First-principles data

gas-phase reaction La(iPr)3 → La(iPr)2 + iPr by PBE0-D3(BJ) (remark: not checked against measurements) -> bond dissociation enthalpy, ΔH_298 239.9 kJ/mol, reaction entropy at a temperature of 298 K and a pressure of 1 bar 191 J/(mol K)